LAK on r2SCAN geometries predicts that a Zn atom (neighbours O at 1.89, 1.95 and 2.04 Å; H at 1.74 Å; nearest metal Ga at 3.02 Å; 1.74 Å from the defect) at an O vacancy holding one H (charge -1; as H on metal; the missing O was bonded to 1 In and 2 Zn; nearest metals Zn at 1.9 Å, In at 2.2 Å, Zn at 2.4 Å, Ga at 3.0 Å and Zn at 3.5 Å) in InGaZnO4 in the amorphous state (remark: such values missed their lab check; a learned potential made the glass; metals trap two of the electrons, and in HSE06 such forms are almost never as stable as charge +1) has a zinc-67 quadrupolar coupling C_Q of 23.5 MHz and an EFG asymmetry parameter η of 0.32.